## Si dangling bond with one back bond each to Ge, O and Si near the SiO₂/Si₀.₅Ge₀.₅(001) interface (Si₀.₅Ge₀.₅ strained to Si), 0.7 Å into the Si0.5Ge0.5 from interface 2, total charge +1, reaction: Si-H → bare Si + H in a nearby bond
r2SCAN meta-GGA results
remark: one path at one site in one model; the same calculation in HSE06 missed its lab check
energy of the transition state relative to the neutral passivated site alone and a hole at the valence edge of Si0.5Ge0.5: 2.82 eV